First-principles data

Calculations on double perovskite TaAlSr2O6 (Fm-3m) with PBE0 yield a formation energy of -3.20 eV atom⁻¹.
Calculations on Na2In3ZrTe6 (R-3m) with r2SCAN+rVV10 yield an elastic shear modulus of 21 GPa and a Young's modulus of elasticity of 54 GPa.
With HSE, we obtain for ScAl2V8B11O33 (R32) a calculated minimum direct band gap of 3.04 eV.
With r2SCAN+rVV10, we obtain for Al2Ga2InSb5(20-1) surface (C2) a surface energy per unit area of 0.68 J/m2.
Calculations on GaInSe3S2 (Cc) with r2SCAN+rVV10 yield a volumetric mass density of 4.59 g/cc, a formation energy ΔE_cp relative to the most competing phases of 63 meV atom⁻¹ and a cohesive energy (E_coh) of 3.32 eV atom⁻¹.
With GGA-PBEsol, we obtain for Sn3Ag4 (R-3m) an average volume per atom of 20.4 Å³ per atom.
Calculations on VMgO2 (R-3m) with r2SCAN+U yield a calculated minimum direct band gap of 2.68 eV.
Calculations on Au12Pd5La2 (R-3m) with isotropic Eliashberg theory in r2SCAN yield an isotropic Eliashberg T_c of 0.0 K.